Computed values

Within optB86b-vdW on r2SCAN geometries, La_Mo in molybdenum mononitride (MoN) (Pnma) (chemical potentials bounded by the elemental phases or spontaneous vacancy formation, competing compounds not considered) (remark: not checked against measurements; the perfect host can distort, which makes this less sure) is found to have a solution energy of La under Mo-rich conditions, relative to bulk La of 1.68 eV and a solution energy of La under N-rich conditions, relative to bulk La of 0.60 eV.